{"compound": "H2O* → OH* + H* on Rh(111) precovered with 1.3 hfac nm⁻²", "system": "1.57 nm² cell, hfac: hexafluoroacetylacetonate", "method": "r2SCAN+rVV10//rev-vdW-DF2", "remark": "not checked against measurements; the slab's lower magnetic state isn't used", "energy change of the surface reaction, each species adsorbed on its own [eV]": 0.31}